Q: What does r2SCAN meta-GGA give for Sc₇Ti₂TaN₁₀ in P6₃/mmc?
A: The theoretical band gap is 0.0 eV.

Q: What does r2SCAN+rVV10 with independent particles and HSE06's gap, at long wavelengths give for Li₂Sr₅Ca₁₀Si₄S₁₈ in P3m1?
A: The zero-frequency birefringence at the independent-particle level is 0.034 and the static refractive index in the independent-particle approximation is 2.25.

Task: estimate the vdW-DF-cx result for Lu₂ZrS₅ in Pnma.
Answer: magnetic moment 0.0 μB per atom

Task: estimate the r2SCAN meta-GGA result for stannite-type CZTSe(001).
Answer: surface energy per unit area 0.3 J/m²

Task: estimate the r2SCAN meta-GGA result for Ti₂O₂N in P3̄m1 (remark: the magnetic order is undecided).
Answer: largest local moment 0.21 μ_B, net magnetization 0.14 T, Fermi-level spin polarization magnitude 4 % and energy by which FM order is favored over the best competing order -0.2 meV per magnetic atom

Task: estimate the HSE06 hybrid DFT result for beryllium phosphide (Be₃P₂) in I4̄2d.
Answer: theoretical band gap 1.4 eV

Q: What does r2SCAN with the gap of HSE06, with independent particles give for ScIn₃S₆ in R3?
A: The maximum principal index of refraction at λ = 1310 nm is 2.77.

Task: estimate the r2SCAN+rVV10 result for RaGe₂Te₃Se₂ in Fd3̄m.
Answer: B_0 27 GPa

Q: What does r2SCAN meta-GGA give for Ce₃MnC₃(010) in Cmcm?
A: The surface energy per unit area is 1.0 J/m².

Q: What does r2SCAN meta-GGA give for TlCuHfSe₃ in Cmcm (temperature: 600, carriers: electrons, doping: 19)?
A: The μ_e (AMSET, 600 K, second-best axis) is 1 cm²/(V s), the POP share of the total electron scattering rate at 600 K (pure crystal) is 98 %, the inverse electron lifetime due to polar phonons in the impurity-free crystal at 600 K is 374.5 per ps, the μ_e (n = 10¹⁹ cm⁻³, 600 K, AMSET) is 7 cm²/(V s), the σ (AMSET, n_e = 10¹⁹ cm⁻³, T = 600 K) is 11 S/cm and the maximum n-type power factor along the best axis at 600 K (AMSET) is 44.7 μW/(cm K²).

Task: estimate the Boltzmann equation in r2SCAN result for CeHf₇O₁₆ in P1.
Answer: ratio of coherence conductivity κ_c to total lattice thermal conductivity κ_L at 300 K (BTE with the r2SCAN functional) 10.89 %, r2SCAN Boltzmann-transport lattice thermal conductivity anisotropy (highest/lowest direction) at 300 K 1.20, smallest eigenvalue of the κ_L tensor at 300 K (r2SCAN-BTE) 5.37 W/mK, mean phonon Γ/ω at 300 K (r2SCAN BTE) 2.06 % and κ_l,avg at T = 300 K (r²SCAN) 5.9 W/mK

Task: estimate the phonons at Γ and the response to a field (r2SCAN+rVV10) result for α-bismuth telluride.
Answer: static dielectric constant ε_s (AMSET input) 73.5 and effective polar phonon energy 16 meV

Q: What does r2SCAN meta-GGA give for Fe₅Co₂Ni in I4/mmm?
A: The enthalpy of formation is -0.1 eV per atom.

Q: What does r2SCAN+rVV10 give for the (021) surface of ZrNiAl2 in Cmcm (no spin)?
A: The E_vac − E_F is 4.0 eV.

Q: What does DFT-LDA give for Be₂TeSe in I4̄2d (compare: mixture)?
A: The LDA equilibrium volume is 18.80 Å³ per atom and the formation energy in the local density approximation is -0.566 eV per atom.

Task: estimate the r2SCAN+rVV10 result for SrThP₂ in I4₁/amd.
Answer: lowest optical phonon frequency at Γ 76 cm^-1, maximum phonon frequency ω_max at Γ (with NAC) 306 cm^-1 and average polar-mode frequency ⟨ω⟩ 146 cm^-1

Q: What does HSE06 hybrid DFT give for CaIn2O4 in Fd-3m?
A: The theoretical direct band gap is 3.57 eV.
Measurements on CaIn2O4 (Pnma) find a band gap of 3.2 eV (powder, approximate, RuO2-loaded photocatalyst).

Task: estimate the HSE06 hybrid DFT result for SnGe₂Si in I4̄2d (temperature: 300).
Answer: c-axis lattice thermal conductivity at 300 K from the Boltzmann transport equation with HSE06 27.11 W/mK and κ_L enhancement of the isotopically pure crystal over natural abundance at 300 K in HSE06 14.4 %

Q: What does r2SCAN meta-GGA give for cadmium germanium phosphide (CdGeP₂) in Pna2₁?
A: The theoretical band gap is 1.4 eV.
When CdGeP2 (chalcopyrite, I-42d) is measured, the band gap is 1.72 eV.

Q: What does r2SCAN meta-GGA give for Ba₂PbBiO₆(112) in C2/m?
A: The surface energy per unit area is 0.8 J/m².

Q: What does DFT (PBEsol) give for Ti3TaN4 in Pm-3m?
A: The B_0 is 318 GPa.

Task: estimate the r2SCAN meta-GGA result for Ba₆Hf₅TaO₁₇N in Pmmm.
Answer: V/N 14 Å³ per atom

Q: What does Boltzmann equation in r2SCAN+U give for KNaNi₂O₄ in P1 (temperature: 300) (remark: without scattering by spins)?
A: The average lattice thermal conductivity at 300 K (r2SCAN+U) is 2.39 W/mK, the lattice thermal conductivity along the least conductive direction at 300 K (BTE, r2SCAN+U) is 0.86 W/mK and the ratio of κ_ph along the most conductive direction to that along the least conductive (300 K, Boltzmann equation, r²SCAN+U) is 5.64.

Q: What does HSE06 hybrid DFT give for Rb₂BiTaO₆ in Fm3̄m?
A: The magnetic moment is 0.0 μB per atom.